Simulation summary

(101)-oriented alpha-cristobalite SiO₂ with 4.9 Q3 Si-OH surface sites per nm², band of the Si-O stretch of OH bonded to Si (mixed with the motion of the slab's own bonds; the lower in wavenumber of 2 such; 2 modes per cell) at the reacting site before the step O-HfCl3* + O → O-HfOCl2* + Cl (earlier: HfCl4 binds at O-H and loses Cl as HCl), supercell cross-section 1.6 nm²
functional: DFT-PBEsol
remark: not checked against measurements
absolute IR intensity A per cell (E-field perpendicular to the surface): 120 km/mol

dimerized Si(100) slab (2×1 reconstruction, one terminal H per dimer atom), band of the symmetric C-H stretch of CH3 bonded to C (one mode per cell) at the reacting site after the step Si-H* + Hf(NEtMe)4 → Si-NEtMe* + HfH(NEtMe)3, supercell cross-section 1.2 nm²
functional: rev-vdW-DF2
remark: not checked against measurements; the product may have lower forms
absolute IR intensity A per cell (E-field perpendicular to the surface): 1.7 km/mol

InGaZnO₄ (amorphous, surface OH: 6.9 nm⁻²), band of the bend of OH bonded to Ga and W (the highest in wavenumber of 3 such; 2 modes per cell) at the reacting site after the step O-WF5* + H2O → O-WF4(OH)* + HF (earlier: WF6 binds at O-H and loses F as HF), supercell cross-section 1.2 nm²
functional: r²SCAN+rVV10
remark: not checked against measurements; one small patch, and a learned potential made the glass; the product may have lower forms
absolute IR intensity A per cell (E-field perpendicular to the surface): 26 km/mol

clean Co(0001) surface, band of the Co-S stretch of S bonded to C and three Co (mixed with the motion of the slab's own bonds; the lower in wavenumber of 2 such; one mode per cell) at the reacting site after the step EtSH → SEt* + H* (EtSH dissociates at a bond to H), supercell cross-section 0.8 nm²
functional: r²SCAN+rVV10
remark: not checked against measurements; the product may have lower forms
absolute IR intensity A per cell (E-field perpendicular to the surface): 0.0 km/mol

hydroxylated α-Al2O3(0001), with 15.3 bridging OH per nm², band of the Si-N stretch of N bonded to two C and Si (one mode per cell) at the reacting site before the step O-H* + O-SiMe2(NMe2)* → (O)2SiMe2* + HNMe2 (earlier: SiMe2(NMe2)2 binds at O-H and loses NMe2 as HNMe2), 1.4 nm² cell
functional: DFT-PBEsol
remark: not checked against measurements; less sure, as it couples to atoms that were held
absolute IR intensity A per cell (E-field perpendicular to the surface): 3.7 km/mol

clean Mo(110) surface, band of the bend of CH bonded to two C and Mo (mixed with the bend of CH bonded to two C and two Mo; the 2nd highest in wavenumber of 6 such; one mode per cell) at the reacting site after the step aniline → NHPh* + H* (aniline dissociates at a bond to H), supercell cross-section 1.1 nm²
functional: DFT-PBEsol
remark: not checked against measurements; the product may have lower forms
absolute IR intensity A per cell (E-field perpendicular to the surface): 0.1 km/mol

hydroxyl-covered monoclinic HfO₂(001) with 7.6 bridged OH groups per nm², band of the O-H stretch of hydrogen-bonded OH bonded to two Hf (3 modes per cell) at the reacting site before the step O-H* + MoO2Cl2 → O-MoO2Cl* + HCl, supercell cross-section 1.1 nm²
functional: r²SCAN+rVV10
remark: not checked against measurements
absolute IR intensity A per cell (E-field perpendicular to the surface): 12 km/mol

AlN(10-10), with one NH2 on each top Al and one H on each top N, band of the bend of NH bonded to three Al (the 3rd highest in wavenumber of 4 such; one mode per cell) at the reacting site after the step N-H* + HfCl4 → N-HfCl3* + HCl, 0.9 nm² cell
functional: r²SCAN+rVV10
remark: not checked against measurements; noisy force constants; the product may have lower forms
absolute IR intensity A per cell (E-field perpendicular to the surface): 6.0 km/mol

clean Ru(0001) surface, band of the C-C stretch of CH bonded to two C and Ru (mixed with the bend of CH bonded to two C and Ru; the 5th highest in wavenumber of 5 such; one mode per cell) at the reacting site after the step RuCp2 → Ru(C5H5)* + C5H5*, supercell cross-section 1.0 nm²
functional: rev-vdW-DF2
remark: not checked against measurements; the product may have lower forms
absolute IR intensity A per cell (E-field perpendicular to the surface): 0.0 km/mol

clean Ir(111) surface, band of the twist of CH2 bonded to two C (mixed with the bend of CH bonded to two C and Ru; wag of CH2 bonded to C and Ir; the lower in wavenumber of 2 such; one mode per cell) at the reacting site after the step Ru(EtCp)2 → C14H17Ru* + H* (Ru(EtCp)2 dissociates at a C-H bond of an ethyl's CH3), supercell cross-section 1.0 nm²
functional: DFT-PBEsol
remark: not checked against measurements; the product may have lower forms
absolute IR intensity A per cell (E-field perpendicular to the surface): 0.9 km/mol

(0001) face of beta-Si₃N₄ carrying 6.0 NH₂ sites and 6.0 NH sites per nm², band of the symmetric Si-N stretch of NH bonded to two Si (mixed with the rock of CH3 bonded to Si; symmetric Si-C stretch of CH3 bonded to Si; one mode per cell) at the reacting site after the step N-H* + SiMe3Cl → N-SiMe2Cl* + CH4, supercell cross-section 1.5 nm²
functional: DFT-PBEsol
remark: not checked against measurements; the product may have lower forms; less sure, as it couples to atoms that were held; rough, from few k-points
I_IR per cell (in-plane, x + y): 160 km/mol